DFT results

## Pd migration along the Ti-terminated Cu(111)/TiN(111) coincidence interface, matched at 4:3 surface cells, rotated by 30°, TiN strained by -2.4% and -2.4%
RPBE results
remark: the same calculation in r2SCAN missed its lab check; an idealized interface
migration energy of the Pd–vacancy pair on Cu sites along [1̄01]: 0.53 eV
migration energy of the Pd–vacancy pair on Cu sites along [12̄1]: 0.53 eV

## zincite (zinc oxide), complex formed by a nitrogen dopant on an oxygen site and a sodium dopant on a zinc site, charge -1, spin 1/2, about C3v symmetry, nucleus: Zn with 4 O at 1.97 to 2.00 Å, 2.89 Å from the atom with the most spin
HSE results
remark: the isotropic part lacks core polarization
isotropic part of the zinc-67 hyperfine coupling: -5.91 MHz
axial hyperfine parameter b(⁶⁷Zn) (where A∥ = a + 2b): 0.47 MHz

## gaseous Ti(OMe)4(NHMe2), name: (dimethylamine)tetramethoxotitanium
PBE0-D3(BJ)//ωB97X-D3(BJ) results
remark: not checked against measurements; DFT may falsely share the charge between the ion's pieces
ionization energy (adiabatic, cation in loosely held pieces): 7.27 eV

## a free-standing (101) film of 12 cation layers cut from polar orthorhombic (Pca21) ZrO2, polar axis c, with 3 H2O taken up on each face and 1 × (H⁺ taken off on the positive face and H⁺ added on the negative face) per 37 Å² cell
one-shot HSE06 on r2SCAN+rVV10 orbitals and geometries results
remark: not checked against measurements; rough, as the bare film leaves this phase
E_ads(H₂O) per cell vs. the bare slab (negative = favourable): -7.300 eV